Compound  Symmetry  Method  Volume [Å³ per atom]
Ir7Ti  Fm-3m  GFN1-xTB (tight binding)  15.0